Calculated properties

[r2SCAN] ScNbGe in P4/nmm: largest atomic moment = 0.27 μB, magnetisation = 0.13 T, size of the spin polarisation at Fermi level = 27 %, lead of parallel spins over the best other order = 5 meV per magnetic atom